DFT results

crystal & symmetry & case & theory & volume per atom [Å3/atom] \\
\hline
VTiNb2O8 & Cm & -0.75% strain applied along the [001] axis & DFT-LDA & 12 \\